Computed values

r2SCAN+rVV10 run on zero-bias MIM junction of FE Hf0.5Zr0.5O2(001) (Pca2_1) with Hf(0001) on both sides, 8 cation planes thick, ordered alloy, hcp Hf strained to fit the film, abrupt single-domain model, polarization counted from cubic fluorite, polarized from bottom to top, with one O moved from the film's outermost layer into the electrode at the bottom interface, one per 79 Å², neutral cell, planes counted from the interface that the polarization points away from (remark: not checked against measurements; the electrode is strained by up to 5.1%) finished: defect-induced band shift relative to the Fermi level in cation plane 1 = 0.15 eV, defect-induced band shift relative to the Fermi level in cation plane 2 = 0.05 eV, defect-induced band shift relative to the Fermi level in cation plane 3 = 0.04 eV, defect-induced band shift relative to the Fermi level in cation plane 4 = 0.03 eV, defect-induced band shift relative to the Fermi level in cation plane 5 = 0.02 eV, defect-induced band shift relative to the Fermi level in cation plane 6 = 0.01 eV
r2SCAN+rVV10 run on zero-bias MIM junction of FE Hf0.5Zr0.5O2(001) (Pca2_1) with W(110) on both sides, 8 cation planes, ordered alloy, bcc W strained to fit the film, single-domain abrupt model, P vs cubic fluorite, P↑ (bottom to top), one added O atom between cation planes 5 and 6 from the bottom, one per 79 Å², zero net charge, planes counted from the interface that P points away from (remark: not checked against measurements) finished: defect-induced band shift relative to the Fermi level in cation plane 1 = 0.08 eV, defect-induced band shift relative to the Fermi level in cation plane 2 = 0.20 eV, defect-induced band shift relative to the Fermi level in cation plane 3 = 0.29 eV, defect-induced band shift relative to the Fermi level in cation plane 4 = 0.35 eV, defect-induced band shift relative to the Fermi level in cation plane 5 = 0.42 eV, defect-induced band shift relative to the Fermi level in cation plane 6 = 0.36 eV
r2SCAN+rVV10 run on a shorted capacitor of polar (Pca21) HfO2 (001) between Ru(0001) electrodes, 8 cation planes thick, hcp Ru strained to fit the film, abrupt single-domain model, polarization counted from cubic fluorite, polarized from bottom to top, with one O moved from the film's outermost layer into the electrode at the bottom interface, one per 79 Å², neutral cell, planes counted from the interface that the polarization points away from (remark: not checked against measurements; the electrode is strained by up to 6.4%; the moved atom left the layer that it was put in) finished: defect-induced band shift relative to the Fermi level in cation plane 1 = -0.05 eV, defect-induced band shift relative to the Fermi level in cation plane 2 = -0.14 eV, defect-induced band shift relative to the Fermi level in cation plane 3 = -0.13 eV, defect-induced band shift relative to the Fermi level in cation plane 4 = -0.10 eV, defect-induced band shift relative to the Fermi level in cation plane 5 = -0.07 eV, defect-induced band shift relative to the Fermi level in cation plane 6 = -0.04 eV
r2SCAN+rVV10 run on zero-bias MIM junction of FE ZrO2(001) (Pca2_1) with Pt(110) on both sides, 8 cation planes thick, fcc Pt strained to fit the film, abrupt single-domain model, polarization counted from cubic fluorite, polarized from bottom to top, with one O moved from the film's outermost layer into the electrode at the top interface, one per 80 Å², neutral cell, planes counted from the interface that the polarization points away from (remark: not checked against measurements; the electrode is strained by up to 5.3%; an electrode reconstructed; the defect may be spread over several sites) finished: defect-induced band shift relative to the Fermi level in cation plane 1 = 0.01 eV, defect-induced band shift relative to the Fermi level in cation plane 2 = 0.01 eV, defect-induced band shift relative to the Fermi level in cation plane 3 = 0.01 eV, defect-induced band shift relative to the Fermi level in cation plane 4 = 0.01 eV, defect-induced band shift relative to the Fermi level in cation plane 5 = 0.01 eV, defect-induced band shift relative to the Fermi level in cation plane 6 = -0.01 eV
r2SCAN+rVV10 run on a shorted capacitor of wurtzite Al0.67Sc0.33N (0001) between Ir-ended IrAl(001) electrodes, 8 cation planes thick, ordered alloy with zigzag chains of the rarer cation, CsCl-type IrAl strained to fit the film, abrupt single-domain model, polarized from bottom to top, with one N moved from the film's outermost layer into the electrode at the top interface, one per 83 Å², neutral cell, planes counted from the interface that the polarization points away from (remark: not checked against measurements; the electrode is strained by up to 5.7%) finished: defect-induced band shift relative to the Fermi level in cation plane 1 = 0.02 eV, defect-induced band shift relative to the Fermi level in cation plane 2 = 0.02 eV, defect-induced band shift relative to the Fermi level in cation plane 3 = 0.00 eV, defect-induced band shift relative to the Fermi level in cation plane 4 = -0.01 eV, defect-induced band shift relative to the Fermi level in cation plane 5 = 0.03 eV, defect-induced band shift relative to the Fermi level in cation plane 6 = 0.06 eV